compound	space group	functional	density of states within about 0.2 eV of the Fermi level [states/eV per atom]
HfTiTa2N4	P2/m	optB88-vdW	0.404